* Sr3ZrO5 [C2]: r2SCAN meta-GGA net magnetic moment 0.00 μB/atom